Crystal; Case; Functional; Remark; Energy of the transition state less that on the clean surface, both relative to the gas [eV]
the reaction SiH4* → SiH3* + H* on Co/Si-terminated CoSi(100) precovered with 0.6 iPr-dad per nm²; 1.56 nm² cell, iPr-dad: 1,4-diisopropyl-1,4-diazabutadiene; r²SCAN+rVV10//rev-vdW-DF2; "the same calculation in rev-vdW-DF2 missed its lab check on clean surfaces' barriers; the saddle has no imaginary mode on a rigid slab; the energy of spin polarization is rev-vdW-DF2's; the saddle is mainly another motion than the bond's breaking; the slab's lower magnetic state isn't used; the clean surface's value is doubtful; the clean surface's cell may differ in width"; -0.14
the reaction Si3H8* → SiH3SiH2* + SiH3* on Si-terminated MnP-type RhSi(011) (axes b < a < c) precovered with 4.4 PF3 per nm²; 1.58 nm² cell; r²SCAN+rVV10//rev-vdW-DF2; "the same calculation in rev-vdW-DF2 missed its lab check on clean surfaces' barriers; only an estimate, as no saddle converged; it binds differently on the clean surface; the clean surface's value is doubtful"; 0.68
reaction TiI4* + H* → TiI3* + HI* on Al-terminated Al3Ti(110) precovered with 17.1 H per nm²; simulation cell of 1.4 nm² in the surface plane; r²SCAN+rVV10//rev-vdW-DF2; "the same calculation in rev-vdW-DF2 missed its lab check on clean surfaces' barriers; the surface itself rearranges; the layer rearranges into a higher form than its reference, and a lower one may exist; close to its periodic image, so may depend on the cell's size; the search may have missed a lower arrangement of the layer; the clean surface's value is doubtful"; 1.10
reaction MoH2Cp2* → MoH2(Cp)* + (Cp)* on Si-terminated tetragonal MoSi2(112) precovered with 19.4 Mo per nm²; simulation cell of 1.65 nm² in the surface plane; r²SCAN+rVV10//rev-vdW-DF2; "the same calculation in rev-vdW-DF2 missed its lab check on clean surfaces' barriers; the surface itself rearranges; the clean surface's value is doubtful; DFT didn't follow the whole path"; -4.17
reaction Ti(N(CH3)2)4* → Ti(CH3NCH2)(N(CH3)2)3* + H* on Si-terminated C54-TiSi2(111) precovered with 5.5 I per nm²; simulation cell of 1.82 nm² in the surface plane; RPBE//rev-vdW-DF2; "the barrier may be too high, as the path starts above the reactants' lowest state; it binds differently on the clean surface"; 0.14
reaction SiH3N(CH3)2* → N(CH3)2* + SiH3* on Si-terminated IrSi(011) (axes b < a < c) precovered with 7.6 Si per nm²; simulation cell of 1.57 nm² in the surface plane; optB88-vdW//rev-vdW-DF2; "the same calculation in rev-vdW-DF2 missed its lab check on clean surfaces' barriers; the clean surface's value is doubtful"; 0.51
SiH3Cl* → SiH3* + Cl* step on Si-terminated NbSi2(10-12) at a CH3O precoverage of 7.8 nm⁻²; simulation cell of 1.53 nm² in the surface plane; RPBE//rev-vdW-DF2; "the saddle has no imaginary mode on a rigid slab; the surface itself rearranges; the layer rearranges into a higher form than its reference, and a lower one may exist; the barrier may be too low, as DFT didn't follow the whole path; it binds differently on the clean surface"; 3.04
the reaction MoHCp(CO)3* → MoHCp(CO)2* + CO* on Mo(110) precovered with 1.7 (Cp) per nm²; 1.75 nm² cell; optB88-vdW//rev-vdW-DF2; "the same calculation in rev-vdW-DF2 missed its lab check on clean surfaces' barriers; an earlier saddle may be higher; the clean surface's value is doubtful"; -0.08